Computed values

crystal, case, method, remark, result
gaseous C3F8, name: octafluoropropane, G0W0@ωB97X-D3(BJ)//ωB97X-D3(BJ), not checked against measurements, "ionization energy of occupied level 14, counted from the highest, degenerate levels grouped 27.1 eV; ionization energy of occupied level 15, counted from the highest, degenerate levels grouped 39.4 eV; ionization energy of occupied level 17, counted from the highest, degenerate levels grouped 41.0 eV"
gaseous GeCl2(NHMe2), name: dichloro(dimethylamine)germanium, G0W0@ωB97X-D3(BJ)//ωB97X-D3(BJ), not checked against measurements, "ionization energy of occupied level 14, counted from the highest, degenerate levels grouped 22.5 eV; ionization energy of occupied level 15, counted from the highest, degenerate levels grouped 23.7 eV; ionization energy of occupied level 16, counted from the highest, degenerate levels grouped 24.1 eV; ionization energy of occupied level 17, counted from the highest, degenerate levels grouped 24.2 eV; ionization energy of occupied level 18, counted from the highest, degenerate levels grouped 30.1 eV"
gaseous Te(NMe2)(OH), name: (dimethylamido)(hydroxo)tellurium, G0W0@ωB97X-D3(BJ)//ωB97X-D3(BJ), not checked against measurements, "ionization energy of occupied level 14, counted from the highest, degenerate levels grouped 23.2 eV; ionization energy of occupied level 15, counted from the highest, degenerate levels grouped 27.9 eV; ionization energy of occupied level 16, counted from the highest, degenerate levels grouped 30.4 eV"
gaseous AlCl3(thf), name: trichloro(tetrahydrofuran)aluminium, G0W0@ωB97X-D3(BJ)//ωB97X-D3(BJ), not checked against measurements, "ionization energy of occupied level 14, counted from the highest, degenerate levels grouped 16.6 eV; ionization energy of occupied level 15, counted from the highest, degenerate levels grouped 18.5 eV; ionization energy of occupied level 16, counted from the highest, degenerate levels grouped 19.0 eV; ionization energy of occupied level 17, counted from the highest, degenerate levels grouped 21.2 eV; ionization energy of occupied level 18, counted from the highest, degenerate levels grouped 21.4 eV; ionization energy of occupied level 19, counted from the highest, degenerate levels grouped 24.3 eV"
gaseous ZnMe(nPr), name: methyl(propyl)zinc, G0W0@ωB97X-D3(BJ)//ωB97X-D3(BJ), not checked against measurements, "ionization energy of occupied level 14, counted from the highest, degenerate levels grouped 21.7 eV; ionization energy of occupied level 15, counted from the highest, degenerate levels grouped 24.6 eV"
gaseous GaCl(NH2)2, name: diamidochlorogallium, G0W0@ωB97X-D3(BJ)//ωB97X-D3(BJ), not checked against measurements, "ionization energy of occupied level 14, counted from the highest, degenerate levels grouped 27.4 eV"
gaseous SbMe2(NiPr2), name: (diisopropylamido)dimethylantimony, G0W0@ωB97X-D3(BJ)//ωB97X-D3(BJ), not checked against measurements, "ionization energy of occupied level 14, counted from the highest, degenerate levels grouped 18.3 eV; ionization energy of occupied level 15, counted from the highest, degenerate levels grouped 19.7 eV; ionization energy of occupied level 16, counted from the highest, degenerate levels grouped 21.9 eV; ionization energy of occupied level 17, counted from the highest, degenerate levels grouped 22.3 eV; ionization energy of occupied level 18, counted from the highest, degenerate levels grouped 23.1 eV; ionization energy of occupied level 19, counted from the highest, degenerate levels grouped 24.8 eV"
gaseous InMe2(iBu), name: isobutyldimethylindium, G0W0@ωB97X-D3(BJ)//ωB97X-D3(BJ), not checked against measurements, "ionization energy of occupied level 14, counted from the highest, degenerate levels grouped 22.2 eV; ionization energy of occupied level 15, counted from the highest, degenerate levels grouped 23.7 eV; ionization energy of occupied level 16, counted from the highest, degenerate levels grouped 23.7 eV; ionization energy of occupied level 17, counted from the highest, degenerate levels grouped 25.2 eV"
gaseous Sn(acac)2, name: bis(acetylacetonato)tin, G0W0@ωB97X-D3(BJ)//ωB97X-D3(BJ), not checked against measurements, "ionization energy of occupied level 14, counted from the highest, degenerate levels grouped 14.9 eV; ionization energy of occupied level 15, counted from the highest, degenerate levels grouped 15.5 eV; ionization energy of occupied level 16, counted from the highest, degenerate levels grouped 16.1 eV; ionization energy of occupied level 17, counted from the highest, degenerate levels grouped 16.1 eV; ionization energy of occupied level 18, counted from the highest, degenerate levels grouped 16.5 eV; ionization energy of occupied level 19, counted from the highest, degenerate levels grouped 17.4 eV"
gaseous AlMe2(NiPr2), name: (diisopropylamido)dimethylaluminium, G0W0@ωB97X-D3(BJ)//ωB97X-D3(BJ), not checked against measurements, "ionization energy of occupied level 14, counted from the highest, degenerate levels grouped 16.4 eV; ionization energy of occupied level 15, counted from the highest, degenerate levels grouped 18.1 eV; ionization energy of occupied level 16, counted from the highest, degenerate levels grouped 19.7 eV; ionization energy of occupied level 17, counted from the highest, degenerate levels grouped 21.7 eV; ionization energy of occupied level 18, counted from the highest, degenerate levels grouped 22.2 eV; ionization energy of occupied level 19, counted from the highest, degenerate levels grouped 22.9 eV"
gaseous AlCl2(iPr-amd), "name: dichloro(N,N'-diisopropylacetamidinato)aluminium", G0W0@ωB97X-D3(BJ)//ωB97X-D3(BJ), not checked against measurements, "ionization energy of occupied level 14, counted from the highest, degenerate levels grouped 15.4 eV; ionization energy of occupied level 15, counted from the highest, degenerate levels grouped 15.9 eV; ionization energy of occupied level 16, counted from the highest, degenerate levels grouped 17.0 eV; ionization energy of occupied level 17, counted from the highest, degenerate levels grouped 17.4 eV; ionization energy of occupied level 18, counted from the highest, degenerate levels grouped 18.2 eV; ionization energy of occupied level 19, counted from the highest, degenerate levels grouped 19.3 eV"